Within r2SCAN+rVV10 shifted to the HSE06 gap, BaP3 [C2/m, No. 12] is found to have a calculated excess of the optical onset over the energy gap of 0.47 eV, an E_onset (direct absorption, α = 10/μm) of 2.26 eV, a linear absorption coefficient (direct transitions, 589 nm) of 5.5 per μm and an ideal solar cell efficiency for a 0.5 μm thick absorber with direct absorption only of 22.5 %.

Fr2NaBi [P63/mmc, No. 194] was studied in r2SCAN+rVV10 shifted to the HSE06 gap, where its calculated excess of the optical onset over the energy gap equals 0.30 eV, its E_onset (direct absorption, α = 10/μm) equals 1.63 eV, its linear absorption coefficient (direct transitions, 589 nm) equals 39 per μm and its ideal solar cell efficiency for a 0.5 μm thick absorber with direct absorption only equals 3.7 %.

Tl2Hg3Se4 [C2/c, No. 15] was studied in r2SCAN+rVV10 shifted to the HSE06 gap, where its calculated excess of the optical onset over the energy gap equals 0.38 eV, its E_onset (direct absorption, α = 10/μm) equals 2.42 eV, its linear absorption coefficient (direct transitions, 589 nm) equals 0.90 per μm and its ideal solar cell efficiency for a 0.5 μm thick absorber with direct absorption only equals 17.8 %.

Tl2CuPaSe4 [P2/m, No. 10] was studied in r2SCAN+rVV10 shifted to the HSE06 gap, where its calculated excess of the optical onset over the energy gap equals 0.04 eV, its E_onset (direct absorption, α = 10/μm) equals 1.49 eV, its linear absorption coefficient (direct transitions, 589 nm) equals 20 per μm and its ideal solar cell efficiency for a 0.5 μm thick absorber with direct absorption only equals 25.2 %.

Within r2SCAN+rVV10 shifted to the HSE06 gap, La2Se3 [Pnma] is found to have a calculated excess of the optical onset over the energy gap of 0.70 eV, an E_onset (direct absorption, α = 10/μm) of 2.69 eV, a linear absorption coefficient (direct transitions, 589 nm) of 4.2 per μm and an ideal solar cell efficiency for a 0.5 μm thick absorber with direct absorption only of 16.2 %.

Within r2SCAN+U shifted to the HSE06 gap, BaLuCo4O7 [Cc, No. 9] is found to have a calculated excess of the optical onset over the energy gap of 0.07 eV, an E_onset (direct absorption, α = 10/μm) of 2.19 eV, a linear absorption coefficient (direct transitions, 589 nm) of 1.0 per μm and an ideal solar cell efficiency for a 0.5 μm thick absorber with direct absorption only of 19.4 %.

RbSi3As3 [Pbam, No. 55] was studied in r2SCAN+rVV10 shifted to the HSE06 gap, where its calculated excess of the optical onset over the energy gap equals 0.07 eV, its E_onset (direct absorption, α = 10/μm) equals 2.56 eV, its linear absorption coefficient (direct transitions, 589 nm) equals 1.4 per μm and its ideal solar cell efficiency for a 0.5 μm thick absorber with direct absorption only equals 19.6 %.

Ba2Cu2ThTe5 [C2/m, No. 12] was studied in r2SCAN+rVV10 shifted to the HSE06 gap, where its calculated excess of the optical onset over the energy gap equals 0.32 eV, its E_onset (direct absorption, α = 10/μm) equals 2.40 eV, its linear absorption coefficient (direct transitions, 589 nm) equals 4.0 per μm and its ideal solar cell efficiency for a 0.5 μm thick absorber with direct absorption only equals 16.9 %.